Simulation summary

| crystal | case | method | remark | result |
|---|---|---|---|---|
| hydroxylated α-Al₂O₃(0001) termination with 15.3 μ-OH/nm² | C atom (in C4H12NSi; bonded to N and 3 C) of the adsorbed product of the step O-H* + SiH2(NHtBu)2 → O-SiH2(NHtBu)* + tBuNH2, coverage 0.73 per nm² | r²SCAN ΔSCF on r²SCAN+rVV10 geometries | not checked against measurements; the product may have lower forms | core-level C 1s binding-energy shift (relative to C bonded to N and 3 C in gaseous SiH2(NHtBu)2) -0.69 eV; initial-state part of the C 1s shift (relative to C bonded to N and 3 C in gaseous SiH2(NHtBu)2) -0.03 eV; final-state (screening) part of the C 1s shift (relative to C bonded to N and 3 C in gaseous SiH2(NHtBu)2) -0.66 eV |
| bare, unpassivated (110) RuAl | C atom (bonded to 3 H and B, and to Ru of the surface; one of 2 alike) of intact adsorbed BMe3, coverage 1.00 per nm² | PBEsol ΔSCF on r²SCAN+rVV10 geometries | not checked against measurements | core-level C 1s binding-energy shift (relative to C bonded to 3 H and B in gaseous BMe3, after adding the adsorbate-free surface's work function) -1.43 eV |
| β-Si₃N₄(0001) (6.0 NH₂/nm², 6.0 NH/nm²) | C atom (bonded to 2 H, C and Al; one of 3 alike) of intact adsorbed AlEt3, coverage 0.67 per nm² | HSE06 ΔSCF on r²SCAN+rVV10 geometries | not checked against measurements | C 1s core-level shift vs. C bonded to 2 H, C and Al in gas-phase Al(C2H5)3 -2.40 eV |
| pristine (1̄11) facet of m-HfO₂ | C atom (in CHO2; bonded to H and 2 O) of reacted HCOOH (split into CHO2 (on Hf) and H (on O)), coverage 0.76 per nm² | PBEsol ΔSCF on r²SCAN+rVV10 geometries | not checked against measurements; other products may be lower; less sure, as electrons probably drifted into a level that the hole pulls down | C 1s core-level shift relative to C bonded to H and 2 O in gas-phase HCOOH -1.66 eV |